DFT results

Fe8Pt (I4/mmm) by DFT (r2SCAN) => volume dependence of the magnetic moment, ∂ln m/∂ln V 0.51, bulk modulus 186 GPa